Calculated properties

| formula | space group | functional | result |
|---|---|---|---|
| hexagonal Mg₁₄GaSn | P6̄m2, No. 187 | vdW-DF3-opt2 | density of states within about 0.4 eV of the Fermi level 0.419 states/eV per atom |
| hexagonal FeCoAs | P6̄2m, No. 189 | r²SCAN | density of states within about 0.4 eV of the Fermi level 0.669 states/eV per atom; spin polarisation near the Fermi level -33.96 %; largest spin moment on one atom 2.823 μB |